Simulation summary

formula & system & theory & minimum ligand O–Cr bond order (Wiberg) & highest Wiberg bond order from Cr to the ligand's O & lowest Cr–OH2 Wiberg bond index & maximum Cr–OH₂ Wiberg bond index \\
\hline
[Cr(H3SiO4)2(H2O)4]+ (solvent: water) & octahedral, quartet, ligand bound by 2 O, protonated at O ×6; ligand, in any protonation state: silicate & ωB97M-V/SMD//B3LYP-D4 with no outer waters & 0.54 & 0.56 & 0.26 & 0.33 \\